* bare (0001) β-Si3N4, surface Si atom (bonded to 3 N, and to Cl of the adsorbate; 0.3 Å below the adsorbate-free surface's top heavy atom) beside intact adsorbed AlMe2Cl, 0.67 nm⁻² coverage: PBEsol ΔSCF on r2SCAN+rVV10 geometries (remark: its lab check passed, but had no case like this; the surface is metastable, as it has a lower form; at best metastable, as a reacted form is lower) Si 2p3/2 core-electron binding energy (CEBE) from the adsorbate-free substrate's vacuum level on a scale anchored to one measured line 108.05 eV, XPS chemical shift of Si 2p3/2 from the substrate component 1.32 eV
* clean NiSi(010) surface (indexed in Pnma with b as the shortest axis), Si atom (bonded to O and 3 C) of intact adsorbed SiMe3(OMe), 0.89 nm⁻² coverage: r2SCAN ΔSCF on r2SCAN+rVV10 geometries (remark: its lab check passed, but had no case like this; the thin slab distorts; the surface is metastable, as it has a lower form; the hole is probably overscreened in this small cell) Si 2p3/2 binding energy (referenced to the Fermi level, calibrated to one measured line) 102.17 eV, XPS chemical shift of Si 2p3/2 from the substrate component 2.61 eV, Si 2p3/2 XPS shift due to final-state effects, measured from the substrate's own peak 1.93 eV
* Si(111), with one H on each top Si atom, surface Si atom (bonded to 2 Si, and to 2 O of the adsorbate; 0.7 Å above the adsorbate-free surface's top heavy atom) beside reacted H2O2 (split into 2 × OH (on Si)), coverage 0.87 per nm²: r2SCAN ΔSCF on r2SCAN+rVV10 geometries (remark: other products may be lower) Si 2p3/2 core-electron binding energy (CEBE) from the adsorbate-free substrate's vacuum level on a scale anchored to one measured line 105.53 eV, XPS chemical shift of Si 2p3/2 from the substrate component 1.54 eV, Si 2p3/2 initial-state shift vs. the substrate line 0.82 eV, Si 2p3/2 XPS shift due to final-state effects, measured from the substrate's own peak 0.72 eV
* amorphous SiO2 surface at a coverage of 4.1 Si-CH3 groups per nm², surface Si atom (bonded to 4 O; 2.2 Å below the adsorbate-free surface's top heavy atom) beside reacted Cl2 (split into CH3Cl (with CH3 from the slab, with no bond to the surface) and Cl (on Si)), 0.69 nm⁻² coverage: PBEsol ΔSCF on r2SCAN+rVV10 geometries (remark: its lab check passed, but had no case like this; one small patch, and a learned potential made the glass; other products may be lower) Si 2p3/2 core-electron binding energy (CEBE) from the adsorbate-free substrate's vacuum level on a scale anchored to one measured line 107.84 eV, XPS chemical shift of Si 2p3/2 from the substrate component 0.01 eV
* pristine (001) facet of C54-type TiSi2, surface Si atom (bonded to 2 Si and 4 Ti, and to B of the adsorbate; level with the adsorbate-free surface's top heavy atom) beside intact adsorbed BF3, 0.64 nm⁻² coverage: RPBE ΔSCF on r2SCAN+rVV10 geometries (remark: its lab check passed, but had no case like this; the thin slab distorts; the surface is metastable, as it has a lower form) Si 2p3/2 binding energy (referenced to the Fermi level, calibrated to one measured line) 98.92 eV, XPS chemical shift of Si 2p3/2 from the substrate component -0.16 eV
* bare CoSi2(111), ending in a Si-Co-Si trilayer, surface Si atom (bonded to 2 Co and Si, and to 2 O of the adsorbate; 1.3 Å below the adsorbate-free surface's top heavy atom) beside reacted O3 (split into 2 × O (on Si) and O (on Co and Si)), coverage 0.91 per nm²: PBEsol ΔSCF on r2SCAN+rVV10 geometries (remark: its lab check passed, but had no case like this; other products may be lower) Si 2p3/2 binding energy (referenced to the Fermi level, calibrated to one measured line) 100.80 eV, XPS chemical shift of Si 2p3/2 from the substrate component 1.22 eV
* clean amorphous InGaZnO4 surface, Si atom (in H8NSi3; bonded to 3 H and N; Si-N 1.77 Å) of reacted trisilylamine (split into H8NSi3 (on O and Zn) and H (on Ga)), 0.86 nm⁻² coverage: r2SCAN ΔSCF on r2SCAN+rVV10 geometries (remark: its lab check passed, but had no case like this; one small patch, and a learned potential made the glass; other products may be lower) Si 2p3/2 core-electron binding energy (CEBE) from the adsorbate-free substrate's vacuum level on a scale anchored to one measured line 107.65 eV
* Si0.5Ge0.5(100)(2×1) surface with one hydrogen atom bonded to each end of every dimer, Si atom (in ClH2Si; bonded to 2 H and Cl, and to Si of the surface) of the adsorbed product of the step Si-H* + SiH2Cl2 → Si-SiH2Cl* + HCl, 0.82 nm⁻² coverage: HSE06 ΔSCF on r2SCAN+rVV10 geometries (remark: its lab check passed, but had no case like this; one random arrangement of the alloy; the product may have lower forms) Si 2p3/2 core-electron binding energy (CEBE) from the adsorbate-free substrate's vacuum level on a scale anchored to one measured line 105.60 eV, XPS chemical shift of Si 2p3/2 from the substrate component 1.60 eV